Simulation summary

Calculations on the (11-1) surface of Cu2ZnSiTeSe3 [Cm] (ending in half a plane of Zn over Se, from the bulk band edges) with HSE06 yield an ionization potential of 5.5 eV.
Calculations on the orthorhombic CrO(110) surface [Cccm] (top layer a half layer of Cr, then CrO2, from the bulk band edges) with r²SCAN+U yield an ionization potential of 4.0 eV.
Calculations on the monoclinic Ca4Nb2O9(10-3) surface [P21/c] (top layer O, then CaNb2O4, from the bulk band edges) with r2SCAN yield an ionization potential of 6.1 eV.
With r²SCAN+U, we obtain for the (101) facet of orthorhombic BaMnO(BO3) [Pnma] (top layer O (out of BaO3), then B, Ba, BaO2 (out of BaO3) and O, from the bulk band edges) an ionization potential of 4.2 eV.